Calculated properties

| Formula | Case | Theory | Remark | Result |
|---|---|---|---|---|
| asymmetric 41.0° grain boundary (1 -11 7)/(3 -3 1) (Σ57) in fcc Cu | - | DFT (PBEsol) | not checked against measurements; a lower structure may exist | EGB 1.02 J/m2 |
| Si0.5Ge0.5(100)-(2×1), with one H on each dimer atom, then modified (added HCl: 1.6 per nm²) | recoil ejection of SiH2 from the surface, kick along the outward normal to the group SiH2 as a whole, which has 1 Si-Si and 1 Si-Ge bonds to the surface and whose Si lies 1.87 Å below the highest atom, 1.22 nm² cell at 0 K | PBEsol on r2SCAN geometries | not checked against measurements | frozen-fragment dissociation energy for loss of neutral SiH2 4.87 eV |
| the reaction CH2CCHCH* → CH2CCHC* + H* on Si-terminated PtSi(011) (axes b < a < c) | - | harmonic transition-state theory on RPBE//rev-vdW-DF2 | - | decadic logarithm of the forward rate coefficient in s⁻¹ at 200 °C -11.9; decadic logarithm of the forward rate coefficient in s⁻¹ at 300 °C -7.5; decadic logarithm of the forward rate coefficient in s⁻¹ at 400 °C -4.4; log10 kb (s⁻¹ per site, unit coverages) at 300 °C 2.3 |
| am-In2O3 | O atom (bonded to 4 In; 3.38 Å from the defect) at an O vacancy (charge 0; the missing O was bonded to 3 In; nearest metals In at 1.7 Å, In at 2.1 Å, In at 2.3 Å, In at 3.3 Å and In at 4.0 Å) | r2SCAN meta-GGA | such values missed their lab check; a learned potential made the glass; the structure isn't a minimum in HSE06; it may ionize in a larger cell | oxygen-17 quadrupolar coupling C_Q 2.32 MHz; EFG asymmetry parameter η 0.37 |
| aqueous cleavage of the Si-Si bond of Si(SiH3)(CH3)(OH)-SiH3 (a cluster model of silicon with carbon) by OH⁻ | extra explicit waters: 3, etchant: 1 M, mechanism: associative | DLPNO-CCSD(T)/CBS//B3LYP-D4 plus ωB97M-V/SMD solvation | this method missed its lab check; the change with temperature is unreliable; B3LYP-D4 and ωB97M-V disagree, so the saddle may be misplaced | base-10 logarithm of the per-bond Eyring rate in s⁻¹ at 80 °C and an etchant concentration of 1 mol L⁻¹ 3.7 |
| bare a-InGaZnO4 | C atom (bonded to 3 H and Al, and to In of the surface) of intact adsorbed AlMe3, surface coverage 0.86 nm⁻² | r2SCAN+rVV10 | one small patch, and a learned potential made the glass; at best metastable, as a reacted form is lower | length of the shortest carbon–hydrogen bond 1.09 Å; max. C-H bond distance 1.10 Å; C–Al bond length 2.11 Å; distance from adsorbate C to the bonded surface In atom 2.45 Å; perpendicular height above the outermost heavy atom of the adsorbate-free substrate 1.0 Å |
| a-HfO2 with a surface OH coverage of 6.7 per nm² | HfCl4 adsorbed on a full inhibitor layer of 2,2,6,6-tetramethyl-3,5-heptanedione (enol) (bound by Hthd + OH* → C11H19O2* + H2O; 1.7 per nm²), less one molecule per cell,, 1.19 nm² surface unit cell | transition-state theory on rev-vdW-DF2//r2SCAN+rVV10 | not checked against measurements; one patch of a glass that a learned potential made; with estimated vibrations | Arrhenius activation energy for molecular desorption (250 °C) 2.16 eV; decadic logarithm of the molecular desorption rate constant in s⁻¹ at 150 °C -7.5; decadic logarithm of the molecular desorption rate constant in s⁻¹ at 250 °C -2.6; decadic logarithm of the molecular desorption rate constant in s⁻¹ at 350 °C 0.8 |
| β-Si3N4(0001) terminated with 6.0 NH2 and 6.0 NH groups per nm² | reaction N-BCl2* + NH3 + NH3 → N-BCl(NH2)* + NH3·HCl (co-reactant's ligand exchange; following N-H* + BCl3 → N-BCl2* + HCl; the grafted B is bonded to one NH of the surface), surface cell area 1.50 nm² | RPBE//r2SCAN+rVV10 | r2SCAN+rVV10 missed its lab check on barriers | surface reaction barrier from the adsorbed reactant, E_act 0.42 eV; saddle-point energy relative to the separated reactants -0.13 eV; energy barrier of the reverse surface reaction, from adsorbed products 0.41 eV |
| Mn-doped polar orthorhombic ZrO2 (Pca2₁) with Mn on 3.12% of cation sites and charge-compensating vacancies on 1.56% of O sites | no applied stress, Zr31MnO63 quasirandom supercell (one configuration), homogeneous reversal via polar-spacer layer interchange | r2SCAN+rVV10 | - | average anion displacement during polarization switching, measured against the cations 0.552 Å; effective charge per anion over the polarization reversal path -1.97 e |
| Ru(0001) surface with a 1/4 ML p(2×2) oxygen adlayer in hcp hollow sites | surface Ru atom (bonded to H and 9 Ru, and to Si of the adsorbate; 1.2 Å below the adsorbate-free surface's top heavy atom) beside reacted SiH3(NMe2) (split into C2H7NSi (on Ru) and 2 × H (on Ru)), surface coverage 0.99 nm⁻² | r2SCAN ΔSCF on r2SCAN+rVV10 geometries | its lab check passed, but had no case like this; other products may be lower | EB(Ru 3d5/2) (EF = 0, calibrated to one experimental line) 279.70 eV; Ru 3d5/2 core-level shift with respect to the substrate line -0.30 eV; ΔBE_initial(Ru 3d5/2) vs. substrate peak -0.40 eV; screening component of the substrate-referenced ruthenium 3d5/2 binding-energy shift 0.10 eV |
| a-SiO2 with a surface OH coverage of 4.1 per nm² | reaction O-H* + Ta(NtBu)(NMe2)3 → O-Ta(NHtBu)(NMe2)3* (Ta(NtBu)(NMe2)3 = (tert-butylimido)tris(dimethylamido)tantalum), cell footprint 1.45 nm², gas pressure set to 10 Pa | transition-state theory on r2SCAN+rVV10 | this method missed its lab check on sticking probabilities; no saddle was found; one patch of a glass that a learned potential made; the reference surface relaxed to a lower form; the slab has a lower form | log10 of the forward turnover frequency in s⁻¹ at 250 °C, neglecting the reverse reaction 4.1 |
| non-crystalline In–Ga–Zn oxide with [In]:[Ga]:[Zn] = 2:1:2 | O atom (bonded to 1 In, 1 Ga and 1 Zn; to 2 In and 1 Ga without the defect; 2.38 Å from the defect) at an O vacancy (charge +2; the missing O was bonded to 3 In and 1 Zn; nearest metals In at 2.1 Å, Zn at 2.1 Å, In at 2.3 Å, In at 2.7 Å and In at 3.3 Å) | r2SCAN meta-GGA | not checked against measurements; a learned potential made the glass; without the cell's charged background, about 0.2 eV higher per unit of positive charge; with the core hole its sign may differ | initial-state chemical shift of the O 1s binding energy from its mean in the defect-free film -0.19 eV; change in the atom's initial-state O 1s binding energy on introducing the defect 0.32 eV |
| single W adatom on Mo(110) with Sn in a quarter of its top layer | - | transition-state theory on PBEsol with r2SCAN+rVV10's prefactor | not checked against measurements; the added element's arrangement is assumed | hopping rate per path in the easiest direction at 25 °C 3.5e-23 s⁻¹; hopping rate per path in the easiest direction at 100 °C 3.5e-16 s⁻¹; hopping rate per path in the easiest direction at 250 °C 3.2e-08 s⁻¹; hopping rate per path in the easiest direction at 400 °C 0.00085 s⁻¹ |
| the gas-phase reaction GeCl2(thf) → GeCl2 + THF | thf: tetrahydrofuran | a collision-limit estimate on CCSD(T)//PBE0-D3(BJ) | not checked against measurements | upper-bound log10 k(p→∞) at 200 °C, with k in s⁻¹ 10.0; upper-bound log10 k(p→∞) at 300 °C, with k in s⁻¹ 11.4; upper-bound log10 k(p→∞) at 400 °C, with k in s⁻¹ 12.4 |
| RuCp2 adsorbed on bare Si(100), with buckled dimers (p(2×2)) | molecularly adsorbed at 0.85 per nm² | r2SCAN+rVV10 | this method missed its lab check; partly dissociated, with a bond stretched by over 18% | ΔE_ads (negative means binding) -2.21 eV |
| zinc selenide (ZnSe) | S_Se center | r2SCAN with HSE06 band edges | - | only thermodynamically stable charge state 0.00 e |
| amorphous AlN | reaction Al-N + H2 → Al-H + H-N of one molecule with one Al-N bond, at one 1.97 Å bond picked as typical, with the attacked Al bonded to 4 N, and the leaving N to 4 Al at angles of 89°, 107° and 112° to the bond | r2SCAN+rVV10 | a learned potential made the glass | zero-point shift in the energy of the molecular precursor state at the bond (free gas and empty glass as reference) 0.18 eV |
| adlayer of TiCp on Si-terminated C54-TiSi2(111) | 1.82 nm² surface supercell | r2SCAN+rVV10//rev-vdW-DF2 | not checked against measurements; the surface itself rearranges; a forced packing, past saturation; the program warned about an electronic state | adsorbate formation energy averaged over the layer, 5.0 nm⁻², with chemical potentials set by Ti(s), CH4(g) and H2(g) 5.22 eV |
| CaF2-type nickel disilicide | S_Si center | RPBE | not checked against measurements | diagonal component of the isotropic elastic dipole tensor, P11 = P22 = P33 (positive for lattice expansion) 3.1 eV |
| Cd-doped GaAs (F-43m, 8.1×10²⁰ cm⁻³, 3.7% of Ga sites substituted) | periodic dopants in the neutral charge state, lattice vectors of the r2SCAN-relaxed undoped host, spin-orbit effects omitted | r2SCAN meta-GGA | the same calculation in HSE06 missed its lab check | Burstein–Moss shift of the undoped host at the same hole concentration in the rigid-band approximation 0.471 eV; optical mass m_opt of the pristine host in the rigid-band approximation (RBA) at equivalent hole doping 0.413 m₀; unscreened plasma energy Ep for an equal density of holes in the frozen band structure of the undoped crystal 1.65 eV |
| elementary step SiClCH3(ad) → CH3(ad) + SiCl(ad) on TiSi(210) terminated by Si atoms (axis order b < c < a) | - | harmonic transition-state theory on RPBE//rev-vdW-DF2 | - | decadic logarithm of the forward rate coefficient in s⁻¹ at 200 °C -2.0; decadic logarithm of the forward rate coefficient in s⁻¹ at 300 °C 0.7; decadic logarithm of the forward rate coefficient in s⁻¹ at 400 °C 2.5; log10 kb (s⁻¹ per site, unit coverages) at 300 °C 9.5 |
| bare NiSi(010), in the setting Pnma, whose b is the shortest axis | C atom (in C4H10Al; bonded to 2 H, C and Al) of reacted AlEt3 (split into C4H10Al (on Ni) and C2H5 (on Si)), coverage 0.89 per nm² | PBEsol ΔSCF on r2SCAN+rVV10 geometries | not checked against measurements; the thin slab distorts; the surface is metastable, as it has a lower form; other products may be lower | core-level C 1s binding-energy shift (relative to C bonded to 2 H, C and Al in gaseous AlEt3, after adding the adsorbate-free surface's work function) -0.96 eV |
| hydroxylated α-Al2O3(0001) (15.3 bridging OH/nm²) | Al atom (in C2H6Al; bonded to 2 C, and to 2 O of the surface) of the adsorbed product of the step O-H* + AlMe3 → O-AlMe2* + CH4, surface coverage 0.73 nm⁻² | r2SCAN ΔSCF on r2SCAN+rVV10 geometries | its lab check passed, but had no case like this; the product may have lower forms | Al 2p3/2 core-level shift with respect to the substrate line -0.66 eV; ΔBE_initial(Al 2p3/2) vs. substrate peak -0.87 eV; screening component of the substrate-referenced aluminum 2p3/2 binding-energy shift 0.21 eV |
| wurtzite AlN co-doped with Ca (16.7% of cation sites) and Hf (16.7% of cation sites) | (0001) epitaxial film, 0% biaxial strain, alloy modeled by one Al32Ca8Hf8N48 SQS | r2SCAN+rVV10 | - | CN_eff(N) 3.5; average bond length of N 1.945 Å |
| (111) surface of germanium with one Cl atop every top-layer Ge atom | etch step (*Ge)2GeCl2 → the surface without it + GeCl2(g) (GeCl2 leaving; once the site has reacted with 1 HCl), surface unit cell of 1.25 nm² | HSE06-D3(BJ)//r2SCAN+rVV10 | r2SCAN+rVV10 missed its lab check on desorption; includes the strain of a crowded layer; its electronic state is in doubt | E_rxn to the isolated products 1.58 eV; energy change on desorption of the gaseous product 0.67 eV |
| F_O in amorphous In-Ga-Zn-O (In:Ga:Zn = 1:2:1) | O site with nearest neighbors before doping at 1.93, 1.94, 2.01 Å (Zn) and 2.02 Å (Ga), EC − EF = 0, energies referred to ½F2 and ½O2 | r2SCAN meta-GGA | a learned potential made the glass; not checked against measurements; one site in one model; in a larger cell the conduction band may take its electrons | formation energy in charge state -1 0.38 eV |
| gaseous GeCl2(OH)2⁺ | doublet, cation of: dichlorodihydroxygermane | ωB97X-D3(BJ) | - | ZPE correction 0.828 eV; lowest harmonic vibrational wavenumber 119 cm^-1; max. harmonic vib. freq. 3840 cm^-1 |
| LaAlO3 in its perovskite form | biaxially strained (001) film, ε = -2%, space group I4/mcm | DD-PBE0 on r2SCAN+rVV10 geometries | not checked against measurements | theoretical energy gap 5.0 eV |
| gaseous Si(SiCl3)⁻ | triplet, anion of: (trichlorosilyl)silicon | r2SCAN-D4//ωB97X-D3(BJ) | the singlet is spin-contaminated, so the true gap is probably about twice this | E(singlet) − E(triplet) 0.15 eV |
| the second transition state in the aqueous cleavage of the Si-O bond of SiF-O at a corner of the cage Si4O6, whose other corners bear H (a cluster model of SiO2) by OH⁻ | 3 further explicit waters, etchant at 1 mol/L, associative path; at this point: Si-O breaks | ωB97M-V/SMD//B3LYP-D4 | - | Wiberg index of the scissile Si–O bond to the leaving group 0.26; IAO net charge q(Si) of the central atom 1.93 e; charge of the departing O atom in the intrinsic atomic orbital basis -1.02 e |
| two-atom system of uncharged H and Ta in free space | lowest electronic state found, relative to the separated-atom limit | scalar-relativistic ωB97M-V | not checked against measurements | interaction energy at a separation of 0.07 Å 7999.5 eV; interaction energy at a separation of 0.1 Å 4560.9 eV; interaction energy at a separation of 0.125 Å 3128.6 eV; interaction energy at a separation of 0.15 Å 2247.8 eV; interaction energy at a separation of 0.2 Å 1254.5 eV; interaction energy at a separation of 0.25 Å 758.9 eV |
| gas-phase reaction TiCp(NEt2)3 → TiCp(NEt2)2 + NEt2 | - | PBE0-D3(BJ) | not checked against measurements | bond dissociation energy at 298 K (as an enthalpy) 243.1 kJ/mol; ΔrS(298 K, 1 bar) 234 J/(mol K) |